Simulation summary

Cs3V2CrF12 (Amm2, no. 38) by PBEsol -> lattice constant a 3.897 Å, lattice constant b 16.60 Å, lattice constant c 9.569 Å, density 4.188 g/cm³, mean distance to the nearest neighbour 2.097 Å